First-principles data

crystal, symmetry, case, functional, remark, result
monoclinic Ga2O3, -, "Hf–C defect pair (Hf_Ga–C_O), net charge -1, Ga and O sites with Ga–O bond lengths of 1.94–2.08 Å (×6) and 1.87–2.08 Å (×4) respectively", r2SCAN, such values missed their lab check, "O 1s core-electron binding energy shift ΔCEBE referenced to defect-free bulk (initial-state model, mean of 2 atoms at a distance of 3.2 Å from the defect centre) -0.53 eV; O 1s core-electron binding energy shift ΔCEBE referenced to defect-free bulk (initial-state model, mean of 2 atoms at a distance of 3.8 Å from the defect centre) -0.56 eV; initial-state O 1s core-level binding energy shift relative to the pristine crystal for an atom 4.0 Å from the defect center -0.57 eV"
hexagonal La2O3, No. 164, "vacancy–Y defect pair (V_O–Y_La), charge q = 0, host site O (CN 6, d(O–La) = 2.73 Å)", r2SCAN, such values missed their lab check, "O 1s core-electron binding energy shift ΔCEBE referenced to defect-free bulk (initial-state model, mean of 2 atoms at a distance of 2.3 Å from the defect centre) 0.01 eV; O 1s core-electron binding energy shift ΔCEBE referenced to defect-free bulk (initial-state model, mean of 2 atoms at a distance of 3.1 Å from the defect centre) -0.02 eV; initial-state O 1s core-level binding energy shift relative to the pristine crystal for an atom 3.2 Å from the defect center -0.05 eV; initial-state O 1s core-level binding energy shift relative to the pristine crystal for an atom 3.3 Å from the defect center 0.00 eV; initial-state O 1s core-level binding energy shift relative to the pristine crystal for an atom 3.6 Å from the defect center 0.02 eV; initial-state O 1s core-level binding energy shift relative to the pristine crystal for an atom 3.7 Å from the defect center 0.00 eV"
monoclinic ZrO2, No. 14, "H–Ca defect pair (H_i–Ca_Zr), in the q = -1 charge state", r2SCAN, such values missed their lab check, "O 1s binding energy shift from the defect-free crystal in the initial-state approximation, for one atom 3.2 Å from the defect centre (lower value of 2 site types at this distance) -0.41 eV; oxygen 1s initial-state chemical shift in binding energy, referenced to the perfect lattice and averaged over the 2 atoms in the higher-valued of 2 distinct sets lying 3.2 Å from the centre of the defect -0.11 eV; initial-state O 1s core-level binding energy shift relative to the pristine crystal for an atom 3.6 Å from the defect center -0.10 eV"
monoclinic HfO2, P21/c, "Ca on Hf's site next to interstitial Cu, charge -1", r2SCAN, such values missed their lab check, "initial-state O 1s core-level binding energy shift relative to the pristine crystal for an atom 1.6 Å from the defect center 0.06 eV; initial-state O 1s core-level binding energy shift relative to the pristine crystal for an atom 1.7 Å from the defect center -0.23 eV; initial-state O 1s core-level binding energy shift relative to the pristine crystal for an atom 2.5 Å from the defect center -0.65 eV; initial-state O 1s core-level binding energy shift relative to the pristine crystal for an atom 2.7 Å from the defect center -0.64 eV; initial-state O 1s core-level binding energy shift relative to the pristine crystal for an atom 2.9 Å from the defect center -0.60 eV; O 1s core-electron binding energy shift ΔCEBE referenced to defect-free bulk (initial-state model, mean of 2 atoms at a distance of 3.0 Å from the defect centre) -0.03 eV"
tetragonal SrTiO3, No. 140, "substitutional Ni on the Ti site (Ni_Ti), in the q = 0 charge state", r2SCAN, such values missed their lab check, "initial-state O 1s core-level binding energy shift relative to the pristine crystal, averaged over 3 atoms at 1.9 Å from the defect center (lower value of 2 inequivalent site types at that distance) 0.24 eV; oxygen 1s initial-state chemical shift in binding energy, referenced to the perfect lattice and averaged over the 3 atoms in the higher-valued of 2 distinct sets lying 1.9 Å from the centre of the defect 0.29 eV"
low quartz (SiO2), -, "Zr–N defect pair (Zr_Si–N_O), in the q = +1 charge state", r2SCAN, such values missed their lab check, initial-state O 1s core-level binding energy shift relative to the pristine crystal for an atom 3.8 Å from the defect center 0.41 eV; initial-state Si 2p core-level binding energy shift relative to the pristine crystal for an atom 4.1 Å from the defect center 1.60 eV; initial-state Si 2p core-level binding energy shift relative to the pristine crystal for an atom 4.3 Å from the defect center 1.28 eV; initial-state O 1s core-level binding energy shift relative to the pristine crystal for an atom 4.6 Å from the defect center 1.15 eV; initial-state O 1s core-level binding energy shift relative to the pristine crystal for an atom 5.5 Å from the defect center 1.23 eV
HfZrO4, Pc, "N on O's site next to Sc on Hf's site, polar orthorhombic phase, Hf and Zr in alternate (001) planes, charge 0, on the O site with 2 Hf at 2.04 to 2.13 Å and 1 Zr at 2.17 Å", r2SCAN, such values missed their lab check, "initial-state chemical shift of the oxygen 1s binding energy, referenced to the perfect lattice, for the atom with the higher value of 2 distinct kinds lying 3.1 Å from the centre of the defect -0.10 eV; initial-state O 1s core-level binding energy shift relative to the pristine crystal for an atom 3.4 Å from the defect center -0.04 eV; initial-state O 1s core-level binding energy shift relative to the pristine crystal for an atom 3.5 Å from the defect center -0.08 eV; initial-state O 1s core-level binding energy shift relative to the pristine crystal for an atom 3.7 Å from the defect center 0.19 eV; initial-state O 1s core-level binding energy shift relative to the pristine crystal for an atom 4.0 Å from the defect center -0.08 eV; initial-state O 1s core-level binding energy shift relative to the pristine crystal for an atom 4.2 Å from the defect center 0.17 eV"
MgO, Fm-3m, "Al on Mg's site next to B on Mg's site, charge +2", r2SCAN, such values missed their lab check, "O 1s core-electron binding energy shift ΔCEBE referenced to defect-free bulk (initial-state model, mean of 2 atoms at a distance of 3.6 Å from the defect centre) 0.81 eV; initial-state O 1s core-level binding energy shift relative to the pristine crystal for an atom 4.4 Å from the defect center 0.79 eV"
corundum (Al2O3), -, "F–Ca defect pair (F_O–Ca_Al), in the q = -2 charge state", r2SCAN, such values missed their lab check, "initial-state O 1s core-level binding energy shift relative to the pristine crystal for an atom 3.1 Å from the defect center (2nd highest value among 3 inequivalent site types at that distance) -0.89 eV; initial-state O 1s BE shift vs. pristine bulk (one atom at 3.1 Å from the defect center, highest-valued of 3 distinct environments there) -0.77 eV; initial-state O 1s core-level binding energy shift relative to the pristine crystal for an atom 3.4 Å from the defect center -1.36 eV; initial-state O 1s core-level binding energy shift relative to the pristine crystal for an atom 3.6 Å from the defect center -0.60 eV"